Computed values

Mo4S5Se2Te, Sb substituting for Se (site 2 of 2) in a sheet, 1 in 8; r2SCAN; total spin moment ms of the cell 1 μ_B; maximum local spin moment 0.219 μ_B
Be2MgTe3 in Cc, No. 9, B incorporated on the Be sublattice (site 1 of 2), 1 out of 12; DD-RSH-CAM (remark: doubtful); total spin moment ms of the cell 0.500 μ_B; maximum local spin moment 0.147 μ_B
BaSi4O9 in P-6c2, No. 188, Re incorporated on the Si sublattice (4-fold site), 1 out of 8; LDA; total spin moment ms of the cell 1 μ_B; maximum local spin moment 0.740 μ_B
beta-Si3N4, neutral N vacancy (site 1 of 2), 28 atoms per supercell; PBEsol; total spin moment ms of the cell 1 μ_B; maximum local spin moment 0.049 μ_B
Zn2PBr in I-42d, No. 122, neutral interstitial H, 32 atoms per supercell; r2SCAN+D3(BJ); total spin moment ms of the cell 1 μ_B; maximum local spin moment 0.267 μ_B
wolframite-type NiMoO4 in P2/c, Sb substituting for Ni, 1 in 4; PBEsol; total spin moment ms of the cell 5 μ_B; maximum local spin moment 1.366 μ_B
Ba2CuGe2O7 in P-421m, F substituting for O (next to 2 Ge), 1 in 28; HSE06; total spin moment ms of the cell 3 μ_B
wolframite-type WMgO4, As incorporated on the W sublattice, 1 out of 8; SOGGA11; total spin moment ms of the cell 1 μ_B; maximum local spin moment 0.337 μ_B